the second transition state in the aqueous cleavage of the Al-As bond of Al(OH)2(H2O)-AsH2 (a cluster model of AlAs) by H3PO4, 3 further explicit waters, etchant at 1 mol/L, a path on which the metal first binds the new group; at this point: 2 H transfers | B3LYP-D4/C-PCM | d(Al–As) for the bond to the leaving group 2.553 Å | modulus of the imaginary frequency ω$_i$ 766 cm⁻¹
the first intermediate in the aqueous cleavage of the Al-As bond of AlCl2(H2O)-AsH2 (a cluster model of AlAs) by HCl, 3 further explicit waters, etchant at 1 mol/L, its parts already together, a path on which the metal first binds the new group; at this point: with the bond whole and no new group other than water on the metal | B3LYP-D4/C-PCM | d(Al–As) for the bond to the leaving group 2.679 Å